DFT results

V substituting for Y (site 1 of 2) in cubic Y2O3 (space group Ia-3) (1 in 16) was studied in GGA-PBEsol, where its net spin magnetisation per cell equals 2 μB and its maximum local spin moment equals 1.649 μB.